DFT results

At the r²SCAN level, CsSnH in P21/m shows an electron effective mass of 0.20 m_e.
According to GGA-PBEsol, SrAu2O2 in I41/amd has an electron effective mass of 0.11 m_e.
According to r²SCAN, SrCu2SiS4 in #121 (remark: doubtful) has an electron effective mass of 0.51 m_e.
According to r²SCAN+SOC, RbKBaSnI6 in #146 has an electron effective mass of 0.96 m_e.